We ran r2SCAN+rVV10 on Cs3NpBr6 (space group P21/c) and found that its nearest-neighbour Np–Br distance is 2.88 Å and its nearest-neighbour Cs–Br distance is 3.47 Å. We ran r2SCAN+rVV10 on PdBi3 (space group Im-3) and found that its CIE L* is 83, its redness (a*) is 1, its b* is 6 and its CIE 1976 a,b chroma is 6. We ran DFT (r2SCAN) on Ca2MgPd4Sb3 (space group P-4m2) and found that its position of the reflectivity dip is 440 nm and its minimum reflectance of the dip is 34 %. When Ag6AlF8 (space group P-3m1) is calculated with DFT (r2SCAN), the E_form is -1.7 eV/atom. We ran hybrid DFT (HSE06) on NbSeCl3 (space group P2/c) and found that its theoretical smallest direct gap is 1.94 eV and its theoretical band gap with SOC is 1.81 eV. When Hf2MnAl (space group P4/mmm) is calculated with DFT (r2SCAN), the Hf 5d electron count per atom (filled states) is 3.2, the Hf 5d-band center vs. E_F (occupied states) is -2.53 eV, the Mn 3d electron count per atom (filled states) is 5.9, the Mn 3d-band center vs. E_F (occupied states) is -1.71 eV, the Al 3p electron count per atom (filled states) is 2.4 and the Al 3p-band center vs. E_F (occupied states) is -3.18 eV. When FeNi3Zn (space group C2/m) is calculated with DFT (r2SCAN), the electric field gradient V_zz at Fe is -2.59 ×10²¹ V/m², the η_Q(Fe) is 0.70, the electric field gradient V_zz at Zn is -1.37 ×10²¹ V/m², the η_Q(Zn) is 0.31, the magnitude of the Zn quadrupole coupling constant is 4.04 MHz and the highest nuclear quadrupole resonance frequency of zinc is 1.19 MHz. We ran DFT (r2SCAN) on ordered Nb2Ga0.5Al0.5 (space group P4/mcc) and found that its Al 3p electron count per atom (filled states) is 2.3 and its Al 3p-band center vs. E_F (occupied states) is -2.71 eV.